Simulation summary

Calculations on TaZrSe2 in P63/mmc with hybrid DFT (HSE06) yield an elastic stiffness c33 of 326.0 GPa, an elastic stiffness c44 of 4.98 GPa and a Poisson's ratio ν$_{H}$ in the Hill approximation of 0.358.

Calculations on In$_{2}$Au$_{2}$AgNi in No. 156 with PET-OMat-S (machine-learned potential) (remark: without LO-TO splitting) yield a maximum zone-center phonon frequency (no LO-TO splitting) of 156 1/cm.

With DFT (r2SCAN), we obtain for CuMgSTe in No. 123 a DOS near E$_{F}$ (about ±0.2 eV) of 0.413 states/eV per atom and a mean Fermi velocity ⟨v$_{F}$⟩ of 4.854 10⁵ m/s.

Calculations on Al$_{2}$W$_{3}$Mo$_{2}$Ta in No. 5 (biaxial ε$_{∥}$ = -1.5%, (001) plane) with EAM (force field) yield a mean atomic volume of 16.5 Å3/atom.

With PET-OMAD-S (machine-learned potential), we obtain for Zn5HgTe6 in P1 a B$_{0}$ of 51 GPa.

With SevenNet-l3i5 (machine-learned potential), we obtain for ordered Hf$_{0.5}$Zr$_{0.5}$SnO$_{4}$ in No. 6 a mean atomic volume of 12.2 Å3/atom.

With DFT (r2SCAN), we obtain for W4Ir2PtAg in Pmm2 an a-axis length of 2.763 angstrom, a unit cell dimension b of 4.488 angstrom, a unit cell dimension c of 9.849 angstrom, a calculated density of 19.34 g/cm3, a mean distance to the closest neighbouring atom of 2.756 angstrom and a minimum first-shell distance around Ir of 2.755 angstrom.

With r2SCAN+rVV10, we obtain for ordered BiAsSe$_{1.5}$Te$_{1.5}$ in No. 160 a directionally averaged hole effective mass (harmonic mean) of 0.352 mₑ.

With r2SCAN-L, we obtain for MoTa$_{5}$ in No. 65 (external pressure of 8 GPa) a DOS near E$_{F}$ (about ±0.2 eV) of 1.100 states/eV per atom.

Calculations on Fe2Pt7 in P-31m with MACE-MPA-0 (machine-learned potential) yield a G$_{VRH}$ of 75.70 GPa, an aggregate Young's modulus Y (VRH) of 205.1 GPa, an elastic stiffness c11 of 340.8 GPa, an elastic stiffness c12 of 186.3 GPa, an elastic stiffness c13 of 170.2 GPa and an elastic stiffness c33 of 384.6 GPa.

Calculations on PdCoMn$_{2}$ in No. 123 with DFT-PBEsol yield an enthalpy of formation of 0.06 eV per atom.

Calculations on Sn$_{2}$PbBaO$_{6}$ in No. 155 with TASK yield a calculated direct gap E$_{g}$,dir of 3.000 eV.